An H atom (neighbours Zn at 1.84 Å (which has 3 O), In at 1.87 Å (4 O), Zn at 2.20 Å (4 O); nearest O at 2.56 and 2.62 Å) at an O vacancy holding one H (charge +1; as H on metal; the missing O was bonded to 1 In and 3 Zn; nearest metals In at 1.8 Å, Zn at 2.1 Å, Zn at 2.2 Å, Zn at 2.2 Å and In at 3.3 Å) in non-crystalline In-Zn oxide of metal composition In:Zn = 1:3 was studied in HSE06 on r2SCAN geometries (remark: such values missed their lab check, which had only other elements; a learned potential made the glass), where its NQCC C_Q for ²H equals 0.041 MHz and its ηQ equals 0.73.
Within HSE06 on r2SCAN geometries, an H atom (neighbours Zn at 1.63 Å (which has 3 O), Zn at 1.79 Å (3 O); nearest O at 2.55 and 2.68 Å) at an O vacancy holding one H (charge -1; as H on metal; the missing O was bonded to 4 Zn; nearest metals Zn at 1.6 Å, Zn at 1.8 Å, Zn at 1.8 Å, Zn at 2.3 Å and Zn at 3.1 Å) in a-InGaZnO (In:Ga:Zn = 1:3:6) (remark: such values missed their lab check, which had only other elements; a learned potential made the glass; metals trap two of the electrons, and in HSE06 such forms are almost never as stable as charge +1) is found to have a NQCC C_Q for ²H of 0.070 MHz and a ηQ of 0.29.
An H atom (neighbours In at 1.77 Å (which has 4 O); nearest O at 2.61 and 2.74 Å) at an O vacancy holding two H (charge 0; as two H on metals; the missing O was bonded to 1 In and 2 Zn; nearest metals Zn at 1.9 Å, In at 2.1 Å, Zn at 2.1 Å, Zn at 2.8 Å and Zn at 3.0 Å) in amorphous In-Ga-Zn oxide (In:Ga:Zn = 5:1:6) was studied in HSE06 on r2SCAN geometries (remark: such values missed their lab check, which had only other elements; a learned potential made the glass; includes a lasting rearrangement of the glass), where its NQCC C_Q for ²H equals 0.052 MHz and its ηQ equals 0.04.
An H atom (neighbours Ga at 1.56 Å (which has 3 O); nearest O at 2.53 and 2.67 Å) at an O vacancy with one H 2.7 Å away (charge -1; as H on metal; the missing O was bonded to 1 Ga and 2 Zn; the metals nearest to the vacant site are Ga at 1.4 Å, Zn at 1.8 Å, Ga at 2.9 Å, Zn at 3.4 Å and Ga at 3.7 Å) in low-density a-InGaZnO4 (ρ = 5.53 g/cm³) was studied in r2SCAN (remark: such values missed their lab check, which had only other elements; a learned potential made the glass; metals trap two of the electrons, and in HSE06 such forms are almost never as stable as charge +1), where its NQCC C_Q for ²H equals 0.074 MHz and its ηQ equals 0.13.
Within HSE06 on r2SCAN geometries, an H atom (neighbours In at 1.71 Å (which has 3 O); nearest O at 2.35 and 2.47 Å) at an O vacancy holding one H (charge -1; as H on metal; the missing O was bonded to 3 In and 1 Ga; nearest metals Ga at 1.6 Å, In at 1.8 Å, In at 2.3 Å, In at 2.7 Å and In at 3.4 Å) in a-InGaZnO (In:Ga:Zn = 3:1:1) (remark: such values missed their lab check, which had only other elements; a learned potential made the glass; metals trap two of the electrons, and in HSE06 such forms are almost never as stable as charge +1) is found to have a NQCC C_Q for ²H of 0.068 MHz and a ηQ of 0.09.
An H atom (of a hydroxyl; nearest O at 1.003 and 1.67 Å; its O has Ga at 1.93 Å (which has 4 O), In at 2.28 Å (7 O)) at interstitial H (charge -1; as a hydroxyl; nearest metals Ga at 2.4 Å, In at 2.6 Å, Ga at 2.7 Å, Ga at 2.8 Å and Ga at 3.1 Å) in amorphous In-Ga oxide (In:Ga = 1:2) was studied in LAK on r2SCAN geometries (remark: such values missed their lab check, which had only other elements; a learned potential made the glass; metals trap two of the electrons, and in HSE06 such forms are almost never as stable as charge +1; includes a lasting rearrangement of the glass), where its NQCC C_Q for ²H equals 0.184 MHz and its ηQ equals 0.05.
An H atom (neighbours In at 1.85 Å (which has 5 O), In at 1.95 Å (5 O); nearest O at 2.49 and 2.63 Å; H at 2.08 Å) at an O vacancy holding two H (charge 0; as two H on metals; the missing O was bonded to 3 In and 1 Ga; nearest metals Ga at 2.1 Å, In at 2.2 Å, In at 2.2 Å, In at 2.3 Å and In at 3.6 Å) in non-crystalline In-Ga oxide of metal composition In:Ga = 3:1 was studied in HSE06 on r2SCAN geometries (remark: such values missed their lab check, which had only other elements; a learned potential made the glass), where its NQCC C_Q for ²H equals 0.073 MHz and its ηQ equals 0.03.
Within HSE06 on r2SCAN geometries, an H atom (of a hydroxyl; nearest O at 0.967 and 2.56 Å; its O has Zn at 2.05 Å (which has 4 O), Zn at 2.13 Å (4 O), In at 2.29 Å (6 O)) at interstitial H (charge -1; as a hydroxyl; nearest metals Zn at 2.5 Å, Zn at 2.6 Å, In at 2.8 Å, Ga at 3.0 Å and In at 3.2 Å) in a-InGaZnO (In:Ga:Zn = 2:1:3) (remark: such values missed their lab check, which had only other elements; a learned potential made the glass; it may ionize in a larger cell; metals trap two of the electrons, and in HSE06 such forms are almost never as stable as charge +1; includes a lasting rearrangement of the glass) is found to have a NQCC C_Q for ²H of 0.303 MHz and a ηQ of 0.03.
An H atom (neighbours In at 1.95 Å (which has 5 O), In at 1.97 Å (5 O); nearest O at 2.59 and 2.67 Å) at an O vacancy holding one H (charge +1; as H on metal; the missing O was bonded to 4 In; nearest metals In at 2.2 Å, In at 2.2 Å, In at 2.5 Å, In at 2.6 Å and Ga at 3.6 Å) in non-crystalline In-Ga oxide of metal composition In:Ga = 2:1 was studied in r2SCAN (remark: such values missed their lab check, which had only other elements; a learned potential made the glass), where its NQCC C_Q for ²H equals -0.031 MHz and its ηQ equals 0.85.